crystal	space group	system	theory	remark	κ$_L$ at 200 K [W/m·K]	κ$_L$ at 400 K [W/m·K]	κ$_L$ at 600 K [W/m·K]
α-alumina	R$\bar{3}$c	Sb$_{Al}$ center, charge -2, Sb relaxed off the site, no free-carrier scattering, 1e20 defects/cm³, averaged over directions	r2SCAN + T-matrix and Boltzmann transport	this method missed its lab check on dopants that give free carriers; the defect's scattering is probably a little low; may not be converged in the phonon mesh; the change in the bonds probably reaches beyond the atoms calculated	35.8	18.4	13.2
Ge (germanium)	-	Cd$_{Ge}$ center, charge -2, no free-carrier scattering, 1e20 defects/cm³	r2SCAN + T-matrix and Boltzmann transport	this method missed its lab check on dopants that give free carriers	51.1	28.5	19.9
4H-silicon carbide	-	Nb$_{C}$ center, 4H polytype, quasi-cubic (k) C site, charge +1, Nb relaxed off the site, no free-carrier scattering, 1e20 defects/cm³, averaged over directions	HSE06 (partly with r2SCAN force constants) + T-matrix and Boltzmann transport	the same calculation in r2SCAN missed its lab check on dopants that give free carriers; the defect's scattering is probably a little low; from a small supercell, whose images affect the defect strongly	225	106	75.2
beta-gallium oxide	C2/m	C$_{Ga}$ center, tetrahedral Ga site, charge +1, C relaxed off the site, no free-carrier scattering, 1e20 defects/cm³, averaged over directions	HSE06 (partly with r2SCAN force constants) + T-matrix and Boltzmann transport	the same calculation in r2SCAN missed its lab check on dopants that give free carriers; the defect's scattering is probably a little low	19.7	9.97	6.83
rhombohedral ZnInGaO$_4$ (indium gallium zinc oxide)	R3m	F$_{i}$ center, ordered model, charge -1, no free-carrier scattering, 1e20 defects/cm³, averaged over directions	r2SCAN + T-matrix and Boltzmann transport	this method missed its lab check on dopants that give free carriers; the defect's scattering is probably a little low; the real, disordered material conducts heat much less well	33.8	15.2	9.95
GaAs (gallium arsenide)	-	Fe$_{i}$ center, charge +1, 3 unpaired electrons, no free-carrier scattering, 1e20 defects/cm³	r2SCAN + T-matrix and Boltzmann transport	this method missed its lab check on dopants that give free carriers; the defect's scattering is probably a little low; leaves out scattering by the defect's spin or reorientation	32.0	18.4	13.0
cubic diamond (carbon)	-	F$_{C}$ center, neutral, 1 unpaired electron, 1e20 defects/cm³	HSE06 (partly with r2SCAN force constants) + T-matrix and Boltzmann transport	the same calculation in r2SCAN missed its lab check; leaves out scattering by the defect's spin or reorientation; from a small supercell, whose images affect the defect strongly	1440	564	464
InP (indium phosphide)	-	B$_{P}$ center, charge -2, no free-carrier scattering, 1e20 defects/cm³	r2SCAN + T-matrix and Boltzmann transport	this method missed its lab check on dopants that give free carriers; the defect's scattering is probably a little low	57.5	29.2	18.6
MgO	Fm-3m	Zn on Mg's site, neutral, 1e20 defects/cm³	HSE06 (partly with r2SCAN force constants) + T-matrix and Boltzmann transport	the same calculation in r2SCAN missed its lab check	70.2	34.8	22.3
Si (silicon)	-	Ni$_{i}$ center, neutral, 1e20 defects/cm³	PBEsol (partly with r2SCAN force constants) + T-matrix and Boltzmann transport	the same calculation in r2SCAN missed its lab check; rough, as an atom is too loosely held to be harmonic	91.4	49.3	34.6
zincblende boron phosphide	F$\bar{4}$3m	Sb$_{B}$ center, charge +2, no free-carrier scattering, 1e20 defects/cm³	PBEsol (partly with r2SCAN force constants) + T-matrix and Boltzmann transport	the same calculation in r2SCAN missed its lab check on dopants that give free carriers; from a small supercell, whose images affect the defect strongly	199	111	82.6
beta-silicon nitride	-	Be$_{Si}$ center, charge -2, no free-carrier scattering, 1e20 defects/cm³, averaged over directions	PBEsol (partly with r2SCAN force constants) + T-matrix and Boltzmann transport	the same calculation in r2SCAN missed its lab check on dopants that give free carriers; the defect's scattering is probably a little low; the change in the bonds probably reaches beyond the atoms calculated; this method makes the pure crystal's conductivity far too high	212	92.9	58.8
AlN (aluminum nitride)	-	Re$_{Al}$ center, charge +2, 2 unpaired electrons, no free-carrier scattering, 1e20 defects/cm³, averaged over directions	r2SCAN + T-matrix and Boltzmann transport	this method missed its lab check on dopants that give free carriers; the defect's scattering is probably a little low; leaves out scattering by the defect's spin or reorientation	125	85.5	65.0
BN	F-43m	interstitial Cu, charge +1, no free-carrier scattering, 1e20 defects/cm³	r2SCAN + T-matrix and Boltzmann transport	this method missed its lab check on dopants that give free carriers; the defect's scattering is probably a little low; may not be converged in the phonon mesh	281	224	203
B3 aluminum phosphide	-	Sb$_{Al}$ center, neutral, 1e20 defects/cm³	HSE06 (partly with r2SCAN force constants) + T-matrix and Boltzmann transport	the same calculation in r2SCAN missed its lab check; from a small supercell, whose images affect the defect strongly; rough, as an atom is too loosely held to be harmonic; the force constants are rough	33.3	23.9	18.6
c-indium oxide	-	La$_{In}$ center, C2-symmetric In site, neutral, 1e20 defects/cm³	HSE06 (partly with r2SCAN force constants) + T-matrix and Boltzmann transport	the same calculation in r2SCAN missed its lab check	18.5	8.56	5.88